Calculated properties

Within r2SCAN+rVV10, C6H14ClNO (P21) is found to have a mean Bader charge (C) of 0.26 e, a mean Bader charge (H) of 0.10 e, a mean Bader charge (O) of -1.13 e, a mean Bader charge (N) of -1.13 e and a mean Bader charge (Cl) of -0.77 e.